Calculated properties

MgHfN2 in R-3m, under uniaxial strain of -0.5% in the [0001] direction / rVV10 / volume per atom 11.4 Å^3/atom
Cs4TlBr5 in I4, biaxially strained by +1% in the (001) plane / DFT-LDA / volume per atom 40.8 Å^3/atom
W3Cr in Fm-3m / r²SCAN+SOC / mean density of states in a window of roughly ±0.2 eV centred on EF 0.434 states/eV per atom
SnVGe2 in Pmc2_1 / PBEsol+DMFT / max. long-lived d moment (PM state) 0.495 Bohr magnetons / max. d-shell μ_inst 1.956 Bohr magnetons / quasiparticle mass renormalisation 1.391
wurtzite MgSe, under biaxial strain of +3.6% in the (11-20) plane, other dimensions fixed / HSE / calculated band gap 3.28 eV; vs experiment: unstrained MgSe (zincblende, F-43m): band gap 4.0 eV
L21 TiCu2Al, biaxially strained by -1.6% in the (001) plane / GGA-PBEsol / minimum optical phonon frequency ω_min at the Γ point (imaginary modes negative) 146.2 1/cm
Ca2MgO3 in Immm, at 4.5 GPa / HSE06+BSE / ground-state direct-exciton binding energy 0.566 eV / optical gap (lowest bright exciton) 5.694 eV / n at 589 nm including e–h interaction 1.962
InAl2BN4 in P-42m / HSE / calculated minimum direct energy gap 3.328 eV